Calculated properties

Task: estimate the HSE06 on r2SCAN geometries result for an In atom (neighbours O at 2.05, 2.10 and 2.18 Å; H at 1.70 Å; nearest metal Zn at 2.99 Å; 1.7 Å from the defect) at an O vacancy holding two H (charge 0; as two H on metals; the missing O was bonded to 2 In and 1 Ga; nearest metals Ga at 1.9 Å, In at 2.3 Å, In at 2.3 Å, In at 3.5 Å and Zn at 4.0 Å) in amorphous InGaZnO4 of low density (4.75 g/cm³) (remark: such values missed their lab check, which had only other elements; a learned potential made the glass).
Answer: quadrupole coupling C_Q of ¹¹⁵In -499 MHz and field-gradient asymmetry η 0.09